Task: estimate the r2SCAN+rVV10 shifted to the HSE06 gap result for RbTcBr5 in C2/c, #15.
Answer: refractive index at long wavelengths 2.23, electronic permittivity 4.99, refractive index at 589 nm 2.73, birefringence at long wavelengths 0.162, birefringence at 589 nm 0.415 and onset of direct absorption at 1 per μm 1.77 eV